First-principles data

Compound & Symmetry & System & Method & V/N [Å³/atom] \\
\hline
MgCoSb & F$\bar{4}$3m & - & r2SCAN & 18.0 \\
CdHg3STe3 & Amm2 & -0.8% biaxial strain in the (001) plane & PBEsol & 31.8 \\